Calculated properties

r²SCAN+rVV10 run on KPtSr2YZn3 (P-3m1) finished: average volume per atom = 32.5 Å³ per atom
r²SCAN+rVV10 run on HfNb3Se2 (Cm) finished: average volume per atom = 19.9 Å³ per atom
r2SCAN run on Bi8Mn16Ni3Zn (P422) finished: bulk modulus = 62 GPa
PBEsol against the same mixture relaxed again run on Hf2IrMn (Fm-3m), compare: mixture finished: ΔE vs. competing-phase mixture (PBEsol) = -12 meV per atom
HSE06 run on Na2SrMg(PO4)2 (C2/c) finished: calculated VBM–CBM gap = 7.12 eV
r2SCAN run on trititanium tetranitride (Ti3N4) (P63/m) finished: magnetic moment = 0.00 μB per atom
HSE06 run on RbPrF4 (Pnma) (remark: 4f levels left out) finished: calculated Eg^dir = 9.33 eV
r²SCANh run on AgLu15O40Ti7W (P1) finished: mass per unit volume = 7.20 g/cm3
r2SCAN run on Ni3Sc (R-3m), (01-12) facet finished: vacuum work function = 4.07 eV
r2SCAN run on GaNa3O5Si (Pna21), gap: HSE06, wavelength: 589, thickness: 500 finished: calculated Kane energy at the minimum direct band gap = 0.02 eV
r2SCAN run on LuSc2WRu4 (P4/mmm), (421) surface finished: vacuum work function = 3.58 eV
r2SCAN run on MoC (I4/m), no spin finished: mass per unit volume = 6.93 g/cm3, cohesive energy = 6.44 eV per atom, density of states at the Fermi level = 0.525 per eV per atom [expt.: MoC (hexagonal): density 8.8 g/cm³ (theoretical density, approximate)]